Calculated properties

ZrTaNb2 (P4/mmm) was studied in PET-MAD-S 1.6 (machine-learned potential), where its incompressibility equals 115 GPa.

Au3 Pd4 Ti4 (I4/mmm) was studied in GGA-PBEsol, where its incompressibility equals 180 GPa.

Within GGA-PBEsol, Zr3RhGa5 (P-62m) is found to have an incompressibility of 139 GPa.

Ti1 Zn4 Zr5 (P4/mmm) was studied in GGA-PBEsol, where its incompressibility equals 114 GPa.

Zr3Mn3Ir3SiGe2 (Imm2) was studied in GGA-PBEsol, where its incompressibility equals 222 GPa.

Pd1 Ta4 (P-1) was studied in GGA-PBEsol, where its incompressibility equals 212 GPa.

Mo1 Nb4 Ta1 W10 (Amm2) was studied in PET-OMat-S (machine-learned potential), where its incompressibility equals 253 GPa.

Within optB88-vdW, Br1 Po1 Rh1 (C2/m) is found to have an incompressibility of 33 GPa.

B1 La1 N1 Rh1 (P4/nmm) was studied in GGA-PBEsol, where its incompressibility equals 181 GPa.

Within PET-OMat-S (machine-learned potential), P1 Se2 Si1 Y4 (P2/m) is found to have an incompressibility of 72 GPa.

Within PET-OMAD-S (machine-learned potential), Au5 Pd6 Zn1 (Immm) is found to have an incompressibility of 174 GPa.

Within EAM (force field), Fe7Ni2 (P-3m1) is found to have an incompressibility of 200 GPa.

Mg1 Se1 Te1 Zn1 (R3m) was studied in PET-MAD-S 1.6 (machine-learned potential), where its incompressibility equals 47 GPa.

Within PET-OMat-S (machine-learned potential), Cd1 Mg1 Te3 Zn1 (Imm2) is found to have an incompressibility of 37 GPa.

Within SevenNet-0 (machine-learned potential), Al1 Co8 Nb2 Ti1 (Fmm2) is found to have an incompressibility of 190 GPa.

Ge2 La3 Ni3 (Cmcm) was studied in GGA-PBEsol, where its incompressibility equals 70 GPa.